DFT results

Formula & Space group & Case & Theory & Remark & Result \\
\hline
TaN & P-6m2 & Ni migration by the vacancy mechanism, on N's site, paired with a vacancy of N, rich limits set by the pure elements or spontaneous vacancies, ignoring other compounds & r2SCAN meta-GGA & this method missed its lab check; may not be converged with the cell's size; diffusion in real samples may be far faster & Ta-rich activation energy for diffusion via equilibrium vacancies 4.71 eV; N-rich activation energy for diffusion via equilibrium vacancies 7.36 eV \\
AlN(10-10), with one NH2 on each top Al and one H on each top N, after adsorbing 1.1 HF per nm² & - & 0.93 nm² cell & RPBE//r2SCAN+rVV10 & - & ΔV_vac relative to the unmodified surface, referenced to the bulk-like potential in the slab interior 0.06 eV \\
O on N's site in a stack of monoclinic ZrO2(010) between TiN(001) electrodes with 5.5 more O per nm² & - & in the electrode's outer plane at interface 1, at a site bonded to 5 Ti, 9.2×10¹³ per cm² & r2SCAN meta-GGA & one site in one model; only its sign was checked against measurements & electron barrier shift (positive for an increase in effective work function) -0.01 eV \\
amorphous In-Ga-Zn oxide (In:Ga:Zn = 5:1:3) & - & O atom (neighbours Ga at 1.95 Å (which has 4 O), In at 2.10 Å (6 O), In at 2.12 Å (6 O); 3.27 Å from the defect) at an O vacancy (charge 0; the missing O was bonded to 1 Ga and 2 Zn; nearest metals Ga at 1.6 Å, Zn at 1.7 Å, Zn at 1.7 Å, Zn at 3.0 Å and Zn at 3.2 Å) & LAK with a full core hole on r2SCAN geometries & such values missed their lab check; a learned potential made the glass & chemical shift of the O K absorption edge onset vs. the same atom with the defect absent -0.23 eV; change in oxygen K-edge X-ray absorption centroid energy from that of the same atom without the defect 0.11 eV \\
decomposition of adsorbed CH3CCHCCH3 to adsorbed CH3CCHCCH2 and adsorbed H on aluminum-terminated θ-CuAl2(001) with 10.9 preadsorbed oxygen atoms per square nanometer & - & 1.46 nm² cell & rev-vdW-DF2 & the layer has a lower arrangement that the search missed; the barrier may be too high, as the path starts above the reactants' lowest state; the surface itself rearranges; the layer rearranges into a higher form than its reference, and a lower one may exist; may include a further rebuilding of the surface & transition-state C–H bond length for the bond being broken 1.55 Å; transition-state imaginary-mode wavenumber with immobile slab atoms, sign dropped 910 1/cm; net charge on the adsorbate at the saddle point (Bader partitioning) -2.90 e; change in forward activation energy on including zero-point energy -0.17 eV \\
Ca3Pd2 & R-3 & r2SCAN structure & DFT (PBEsol) & - & resistivity–mean free path product for transport along a, constant-λ approximation 35.1 ×10⁻¹⁶ Ω m²; ρ₀λ product along c (constant mean free path approximation) 26.1 ×10⁻¹⁶ Ω m²; resistivity times electron mean free path (same λ for all states, from the directional mean of the conductivity) 31.5 ×10⁻¹⁶ Ω m² \\
missing Ta atom in amorphous TaC & - & mean over sites & PBEsol on r2SCAN geometries & not checked against measurements; a learned potential made the glass; sites were chosen for an easy hop of the host's atom & E_f (vs. bulk Ta) 3.52 eV \\
Se vacancy filled by NH in a freestanding 2H-WSe2 monolayer & - & - & r2SCAN+rVV10 & not checked against measurements & formation energy when neutral (from N2 gas, H2 gas and solid Se) -0.33 eV \\